Simulation summary

With r2SCAN, we obtain for the Al$_3$Sc(111)/O-terminated α-quartz SiO$_2$(0001) coincidence interface with P substituted on Al sites (area per solute 0.87 nm², supercell with 3:4 surface cells, rotation angle 30°, in-plane strains in SiO$_2$ of 1.7% and 1.7%) (remark: not checked against measurements; an idealized interface, with no sites tried inside the SiO2; the partner has distorted; a lower structure may exist; the conductor would break within itself first; the fracture surfaces are metastable; the bare oxygen-rich face may have a lower form) a surface segregation energy of a substitutional solute from bulk Al$_3$Sc onto the Al$_3$Sc fracture surface (< 0 when bound) of -1.49 eV.